Simulation summary

HSE06 predicts that La substituting for Hf next to In substituting for Hf (La_Hf–In_Hf) in monoclinic hafnium dioxide (charge -1, spin 1/2, about C1 symmetry, nucleus: O with 1 Hf at 2.06 Å, 1 In at 2.08 Å, 1 O at 2.12 Å and 1 La at 2.35 Å, 2.12 Å from the atom with the most spin) (remark: this charge is never the stable one) has a net p spin on the atom (in its PAW sphere) of 0.405 electrons. HSE06 gives C substituting for N next to Be substituting for Al (C_N–Be_Al) in wurtzite aluminium nitride (charge +1, spin 1/2, about Cs symmetry, nucleus: Be with 3 N at 1.68 to 1.71 Å and 1 C at 1.85 Å, part of the defect, 1.85 Å from the atom with the most spin) (remark: this charge is never the stable one) a net p spin on the atom (in its PAW sphere) of -0.004 electrons. HSE06 predicts that a missing O atom next to La substituting for Al (V_O–La_Al) in alpha-aluminium oxide (charge +1, spin 1/2, about C1 symmetry, nucleus: O with 4 Al at 1.85 to 1.98 Å, 1.95 Å from the atom with the most spin) has a net p spin on the atom (in its PAW sphere) of 0.033 electrons.